Task: estimate the HSE06 ΔSCF on r2SCAN geometries result for an O atom (neighbours Ga at 1.86 Å (which has 4 O), Zn at 1.95 Å (4 O), In at 2.09 Å (4 O)) in amorphous InGaZnO₄ generated with a cooling rate of 270 K/ps (defect-free, melt-quenched sample 2) (remark: not checked against measurements; a learned potential made the glass).
Answer: EB(O 1s) − ⟨EB(O 1s, defect-free film)⟩ 0.59 eV

Q: What does PBEsol ΔSCF on r2SCAN geometries give for the V_Si-C_Si associate in quartz (SiO₂) [P3₂21, No. 154] (charge 0, atom: O with 2 O at 1.42 to 1.49 Å, part of the defect) (remark: such values missed their lab check; less sure, as charge may have moved towards the hole)?
A: The O 1s binding energy shift with respect to the pristine bulk is 2.60 eV.